Computed values

Crystal & Space group & Case & Theory & Valence band maximum below the vacuum level [eV] \\
\hline
hexagonal germanium carbide & No. 187 & 2D sheet, 1 layer thick & DFT-LDA & 5.0 \\